DFT results

The band of the O-H stretch of hydrogen-bonded OH bonded to Hf (one mode per cell) at the reacting site after the step O-Hf(C5H5)(NMe2)(OH)* + H2O → O-Hf(C5H5)(OH)2* + HNMe2 (earlier: HfCp(NMe2)3 binds at O-H and loses NMe2 as HNMe2, then H2O replaces the grafted group's NMe2 with OH, releasing HNMe2) on α-cristobalite SiO2(101) with 4.9 single silanols per nm² (1.6 nm² cell) was studied in rev-vdW-DF2 (remark: the product may have lower forms), where its d_avg of the bonds involved in the stretching mode equals 0.979 Å. The band of the Hf-Cl stretch of Cl bonded to Hf (the higher in wavenumber of 2 such; one mode per cell) at the reacting site after the step N-H* + HfCl4 → N-HfCl3* + HCl on aminated monoclinic HfO2(001), with 3.8 bridging NH2 and 3.8 bridging OH per nm² (1.1 nm² cell) was studied in PBEsol (remark: the product may have lower forms), where its d_avg of the bonds involved in the stretching mode equals 2.340 Å. Within rev-vdW-DF2, the band of the Ru-C stretch of CH bonded to two C and Ru (2 modes per cell) at the reacting site after the step N-H* + RuCp2 → N-Ru(C5H5)* + CpH on β-Si3N4(0001) (NH2: 6.0 nm⁻², NH: 6.0 nm⁻²) (1.5 nm² supercell) (remark: the product may have lower forms) is found to have a d_avg of the bonds involved in the stretching mode of 2.123 Å. The band of the C-H stretch of CH3 bonded to N (the 5th highest in wavenumber of 7 such; 2 modes per cell) at the reacting site after the step Ta(NMe2)5 → Ta(NMe2)4* + NMe2* on bare Ru(0001) (1.0 nm² cell) was studied in rev-vdW-DF2 (remark: the product may have lower forms), where its d_avg of the bonds involved in the stretching mode equals 1.113 Å.